r²SCAN+rVV10 predicts that BiAg5SeS3 (space group P21) has a formation energy of -0.18 eV per atom.